Calculations on tetragonal TiSnO3 (P4mm) with r²SCAN+rVV10 yield a crystallographic density D<sub>x</sub> of 5.52 g cm⁻³, a formation energy ΔE<sub>cp</sub> relative to the most competing phases of 90 meV per atom and an E<sub>coh</sub> per atom of 5.91 eV/atom.
Calculations on Cs2PtZnBi2 (P-4m2) with r²SCAN+rVV10 yield a crystallographic density D<sub>x</sub> of 7.55 g cm⁻³, a formation energy ΔE<sub>cp</sub> relative to the most competing phases of 295 meV per atom, an E<sub>coh</sub> per atom of 2.69 eV/atom and an electronic DOS g(E<sub>F</sub>) of 0.55 per eV per atom.
Calculations on Ti<sub>3</sub>ZnC (#221) with r2SCAN yield a crystallographic density D<sub>x</sub> of 5.14 g cm⁻³, a formation energy ΔE<sub>cp</sub> relative to the most competing phases of 7 meV per atom, an E<sub>coh</sub> per atom of 5.19 eV/atom and an electronic DOS g(E<sub>F</sub>) of 0.59 per eV per atom.
With r2SCAN, we obtain for La<sub>3</sub>ThNb<sub>8</sub>Al<sub>16</sub> (#123) a crystallographic density D<sub>x</sub> of 5.59 g cm⁻³, an E<sub>coh</sub> per atom of 4.93 eV/atom and an electronic DOS g(E<sub>F</sub>) of 0.721 per eV per atom.
With r²SCAN+rVV10, we obtain for CdAl<sub>2</sub>SiSb<sub>4</sub> (#121) a crystallographic density D<sub>x</sub> of 4.80 g cm⁻³, a formation energy ΔE<sub>cp</sub> relative to the most competing phases of 44 meV per atom and an E<sub>coh</sub> per atom of 3.19 eV/atom.
With r²SCANh, we obtain for DyPdSb (#216) a crystallographic density D<sub>x</sub> of 9.26 g cm⁻³ and a formation energy ΔE<sub>cp</sub> relative to the most competing phases of -172 meV per atom.
Calculations on Ba<sub>4</sub>Zr<sub>27</sub>InPb<sub>4</sub> (#35) with r2SCAN yield a crystallographic density D<sub>x</sub> of 6.44 g cm⁻³, a formation energy ΔE<sub>cp</sub> relative to the most competing phases of 125 meV per atom, an E<sub>coh</sub> per atom of 4.96 eV/atom and an electronic DOS g(E<sub>F</sub>) of 0.67 per eV per atom.
Calculations on La7Mg5Hf3TaO24 (P1) with revTPSS yield a crystallographic density D<sub>x</sub> of 7.03 g cm⁻³.
With PBEsol, we obtain for Sc<sub>3</sub>Ti<sub>2</sub>Ge<sub>3</sub> (#193) a crystallographic density D<sub>x</sub> of 5.25 g cm⁻³, a formation energy ΔE<sub>cp</sub> relative to the most competing phases of 3 meV per atom and an electronic DOS g(E<sub>F</sub>) of 0.90 per eV per atom.
Calculations on RbCuTe (#63) with r2SCAN yield a crystallographic density D<sub>x</sub> of 4.17 g cm⁻³, a formation energy ΔE<sub>cp</sub> relative to the most competing phases of 100 meV per atom and an E<sub>coh</sub> per atom of 2.91 eV/atom.
With r²SCAN+rVV10, we obtain for MgInO(PO<sub>4</sub>) (#2) a crystallographic density D<sub>x</sub> of 4.57 g cm⁻³, a formation energy ΔE<sub>cp</sub> relative to the most competing phases of 11 meV per atom and an E<sub>coh</sub> per atom of 5.31 eV/atom.
Calculations on YOs (#221) with r2SCAN yield a crystallographic density D<sub>x</sub> of 11.77 g cm⁻³, an E<sub>coh</sub> per atom of 6.12 eV/atom and an electronic DOS g(E<sub>F</sub>) of 1.059 per eV per atom.
Calculations on GaSnSbO<sub>6</sub> (#102) with r2SCAN yield a crystallographic density D<sub>x</sub> of 6.70 g cm⁻³, a formation energy ΔE<sub>cp</sub> relative to the most competing phases of -6 meV per atom and an E<sub>coh</sub> per atom of 4.68 eV/atom.
With PBEsol, we obtain for Zr<sub>3</sub>O<sub>3</sub>N<sub>2</sub> (#2) a crystallographic density D<sub>x</sub> of 5.15 g cm⁻³ and a formation energy ΔE<sub>cp</sub> relative to the most competing phases of 27 meV per atom.
Calculations on Zr<sub>4</sub>Si<sub>4</sub>As<sub>2</sub>SeS (#99) with r2SCAN yield a crystallographic density D<sub>x</sub> of 5.68 g cm⁻³, a formation energy ΔE<sub>cp</sub> relative to the most competing phases of 30 meV per atom, an E<sub>coh</sub> per atom of 5.44 eV/atom and an electronic DOS g(E<sub>F</sub>) of 0.20 per eV per atom.
Calculations on magnesium diarsenate (#15) with r2SCAN yield a crystallographic density D<sub>x</sub> of 3.96 g cm⁻³ and an E<sub>coh</sub> per atom of 4.69 eV/atom. In experiments on Mg2As2O7 (thortveitite type, C2/m), the density is 3.982 g/cm³ (directly measured density).
Calculations on Ni<sub>2</sub>PtTe<sub>2</sub> (#11) with r2SCAN yield a crystallographic density D<sub>x</sub> of 10.01 g cm⁻³, a formation energy ΔE<sub>cp</sub> relative to the most competing phases of 107 meV per atom, an E<sub>coh</sub> per atom of 4.06 eV/atom and an electronic DOS g(E<sub>F</sub>) of 0.56 per eV per atom.
Calculations on Ta<sub>3</sub>Co<sub>4</sub>Be<sub>7</sub>Si (#225) with r2SCAN yield a crystallographic density D<sub>x</sub> of 8.99 g cm⁻³, a formation energy ΔE<sub>cp</sub> relative to the most competing phases of 19 meV per atom, an E<sub>coh</sub> per atom of 5.27 eV/atom and an electronic DOS g(E<sub>F</sub>) of 0.42 per eV per atom.
Calculations on MnFeMoSb<sub>2</sub>(PO<sub>4</sub>)<sub>6</sub> (#146) with r²SCAN+U yield a crystallographic density D<sub>x</sub> of 3.77 g cm⁻³ and a formation energy ΔE<sub>cp</sub> relative to the most competing phases of 7 meV per atom.
With r²SCAN+rVV10, we obtain for LaAcN2 (lanthanum actinium nitride) (Cm) (NSP calculation) a crystallographic density D<sub>x</sub> of 8.24 g cm⁻³ and an E<sub>coh</sub> per atom of 5.88 eV/atom.
With r2SCAN, we obtain for NaAg<sub>3</sub>Ge<sub>2</sub>O<sub>6</sub> (#193) a crystallographic density D<sub>x</sub> of 6.70 g cm⁻³, a formation energy ΔE<sub>cp</sub> relative to the most competing phases of 7 meV per atom and an E<sub>coh</sub> per atom of 4.13 eV/atom.
Calculations on Y<sub>3</sub>Al<sub>3</sub>Ti<sub>2</sub>O<sub>12</sub> (#230) with r2SCAN yield a crystallographic density D<sub>x</sub> of 4.59 g cm⁻³, a formation energy ΔE<sub>cp</sub> relative to the most competing phases of 22 meV per atom and an E<sub>coh</sub> per atom of 6.84 eV/atom.
With r²SCAN+rVV10, we obtain for MgHg<sub>2</sub>ZnSe<sub>4</sub> (#82) a crystallographic density D<sub>x</sub> of 6.34 g cm⁻³, a formation energy ΔE<sub>cp</sub> relative to the most competing phases of 30 meV per atom and an E<sub>coh</sub> per atom of 2.65 eV/atom.
With r2SCAN, we obtain for zinc-blende GeSi a crystallographic density D<sub>x</sub> of 3.92 g cm⁻³, a formation energy ΔE<sub>cp</sub> relative to the most competing phases of 13 meV per atom and an E<sub>coh</sub> per atom of 4.26 eV/atom.